Calculated properties

| crystal | space group | system | measured | functional | remark | result |
|---|---|---|---|---|---|---|
| SnGeO4 | Cmmm | (100) surface, 12.9 Å film | - | DFT (PBE) | - | computed band gap 0.63 eV |
| ordered Ta0.25Nb0.75N | P-6m2, hexagonal | neutral V_Nb center (site 1 of 2), supercell of 32 atoms | - | DFT (PBEsol) | - | mean outward shift of the defect site's first shell of neighbours 0.082 Å; largest shift of a host atom 0.146 Å |
| zinc-blende GaSb | F-43m | (110) surface, 13.0 Å film | - | MACE-MPA-0 (machine-learned potential) | - | surface energy 0.43 J/m² |
| CoNi | R-3m, rhombohedral | - | - | SevenNet-l3i5 (machine-learned potential) | - | energy of formation -0.03 eV per atom |
| ordered Hf0.5Zr2.5N4 | R-3m, rhombohedral | - | - | PET-MAD-S 1.6 (machine-learned potential) | - | shear modulus (Hill average) 98.28 GPa; Young's modulus (Hill average) 256.6 GPa; highest zone-centre vibration of the computed cell 805.0 cm⁻¹; energy of mixing from Hf3N4 and Zr3N4 in the Fd-3m structure -3.773 meV/atom; Poisson's ratio (Hill average) 0.305; longitudinal speed of sound in a polycrystal 7.299 km/s |
| kesterite-type CZTS | - | neutral V_Cu center (site 2 of 2), 32-atom cell, μi = μi(pure element) | - | MACE-MPA-0 (machine-learned potential) | - | defect formation energy 0.65 eV |
| (0 0 1)-oriented MnP-type nickel monosilicide surface | - | slab thickness = 11.2 Å | - | r2SCAN meta-GGA | - | density of states within about 0.2 eV of the Fermi level 0.346 states/eV per atom |
| Mg3Al4 | C2/m | - | - | WC | - | density of states within about 0.4 eV of the Fermi level 0.391 states/eV per atom |
| TaAg4W3 | Im-3m, cubic | - | - | DFT (PBE) | doubtful: the cell and its end members may not have kept one structure | energy of mixing from Ta5W3 and Ag5W3 in the Im-3m structure 213.7 meV/atom |
| Ba2ReGeO6 | P-3m1, trigonal | - | - | DFT (PBEsol) | - | volume 14.8 Å³ per atom |
| beta-bismuth arsenate | - | neutral V_O center, 24-atom cell, μi = μi(pure element) | - | SevenNet-l3i5+D3(BJ) (machine-learned potential) | - | defect formation energy 1.95 eV |
| MoVS4 | P-6m2, hexagonal | P_S center (next to 3 Mo), on 1 of 16 sublattice sites | - | PBE+D3(BJ) | - | lattice constant a 3.154 Å; lattice constant c 11.61 Å; mean distance from the doped site to its 3 nearest neighbours 2.417 Å; change in volume per atom -1.162 % |
| Cd6SSe5 | Cm | Te substituting for Se (site 4 of 5), 1 in 15 | - | MS2 | doubtful: it includes the strain energy of another functional's geometry | substitution energy 0.46 eV |
| ordered HfS1.5Se0.5 | P3m1, trigonal | neutral S_i center, supercell of 24 atoms | - | r2SCAN+D3(BJ) | - | largest shift of a host atom 1.038 Å |
| (1 1 0)-oriented zincblende aluminum phosphide surface | F-43m, cubic | slab thickness = 3.9 Å | - | HSE06@PBE | - | electron affinity 3.45 eV |
| (1 1 0)-oriented niobium monoxide surface | Pm-3m, cubic | slab thickness = 4.0 Å | - | DFT (PBE) | - | density of states within about 0.2 eV of the Fermi level 0.831 states/eV per atom |
| BiSbI6 | P312, trigonal | ultrathin sheet, 3 layers thick | - | r2SCAN+D3(BJ) | - | ionization potential 6.29 eV |
| WMo3O12 | Pm | N substituting for O (site 10 of 12), 8.33% N | - | DFT (PBE) | - | net spin moment of the cell 1 μB; largest spin moment on one atom 0.874 μB |
| (1 0 0)-oriented YAl3N4 surface | C2/m, monoclinic | slab thickness = 19.8 Å | - | DFT (PBE) | - | surface energy 1.90 J/m² |
| (0 0 1)-oriented W2MoSi6 surface | C222, orthorhombic | slab thickness = 19.8 Å | - | RPBE | doubtful: it includes the strain energy of another functional's geometry | surface energy 1.93 J/m² |
| Co2NiCu2Al5 | P4mm, tetragonal | - | - | DFT (PBEsol) | - | density of states within about 0.4 eV of the Fermi level 0.382 states/eV per atom; spin polarisation near the Fermi level 3.46 %; largest spin moment on one atom 0.416 μB |
| PdTaNbSe6 | Cm, monoclinic | Sb_Se center (site 1 of 6), on 1 of 30 sublattice sites | - | r2SCAN+rVV10 | - | density of states within about 0.4 eV of the Fermi level 0.238 states/eV per atom |
| (0 0 1)-oriented rocksalt cadmium sulfide surface | Fm-3m, cubic | slab thickness = 5.4 Å | bulk CdS (greenockite, P63mc): band gap 2.4 eV | HSE06 hybrid DFT | - | computed smallest direct gap 2.973 eV |
| CdZn5O6 | R3, rhombohedral | - | - | HSE06@PBE | - | computed band gap 2.17 eV |
| willemite-II silicon nitride | - | neutral V_N center, supercell of 28 atoms | - | PBE+D2 | - | net spin moment of the cell 1 μB; largest spin moment on one atom 0.046 μB |
| YScAl2N4 | Pmm2, orthorhombic | - | - | DFT (PBEsol) | - | hole mass (harmonic mean over directions) 0.423 m_e; highest zone-centre vibration of the computed cell 696.1 cm⁻¹ |
| (0 0 1)-oriented rocksalt manganese(II) oxide surface | - | slab thickness = 6.7 Å | - | rigid-ion Morse (force field) | not the ground state | surface energy 0.96 J/m² |
| Y5Sc3In4N12 | I-4m2, tetragonal | - | - | DFT-LDA | - | hole mass (harmonic mean over directions) 0.305 m_e |
| In4Ga3As7 | Cm, monoclinic | neutral V_In center (site 3 of 4), supercell of 42 atoms | - | DFT-LDA | doubtful | net spin moment of the cell 0.000 μB; largest spin moment on one atom 0.000 μB |
| Pt2S2SeTe | P3m1 | neutral Pt-on-Se antisite, 24-atom cell | - | rev-vdW-DF2 | - | density of states within about 0.4 eV of the Fermi level 0.241 states/eV per atom |
| Al4GeO8 | C2/m, monoclinic | neutral Al_i center, 26-atom cell, μi = μi(pure element) | - | r2SCAN meta-GGA | doubtful | defect formation energy 1.45 eV |
| SnGeSiN4 | P21/m | (010) surface, 6.3 Å film | - | DFT (PBE) | - | surface energy 1.66 J/m² |